| Formula | Symmetry | Method | Remark | Result |
|---|---|---|---|---|
| CaCo5P3 | Cmcm | r²SCAN | metallic, and in good metals electrons carry most of the heat | bulk modulus divided by modulus of rigidity 1.76; longitudinal speed of sound 7.02 km s⁻¹; transverse speed of sound 3.99 km s⁻¹; mean sound velocity vm 4.43 km s⁻¹; Debye temperature 566 K; minimum lattice thermal conductivity κ_min 1.5 W/m·K |
| C19H15NO2S | P-1 | r2SCAN+SOC | - | r²SCAN energy gap with spin-orbit interaction 2.33 eV |
| Ca3RuC4 | C2/m | r²SCAN | - | V/N 15.9 Å3/atom |
| α-B2CaH8 | Fddd, orthorhombic | r²SCAN | - | B quadrupolar coupling magnitude 0.239 MHz; highest ν_NQR(B) 0.132 MHz |
| ScZrPt4Ga2 | P-6m2 | r²SCAN | - | dip position in the reflection spectrum 550 nm; reflectivity at the dip 37 % |
| LiTl2AgSe2 | Ibam | r2SCAN+rVV10 | - | E above hull 15 meV per atom; E_coh 3.08 eV per atom; calculated density 7.77 g/cm³; SOC-corrected formation energy -0.555 eV per atom |
| triclinic CuO4Se | P-1, triclinic | r²SCAN | - | bulk elastic modulus 32 GPa |
| orthorhombic CdO8P2Pd2 | Fddd, orthorhombic | r²SCAN | - | calculated electronic band gap 0.92 eV |